Computed values

GaOF (Pnma); G0W0@r2SCAN; calculated Eg,dir − Eg (G0W0, no excitonic effects) 0.00 eV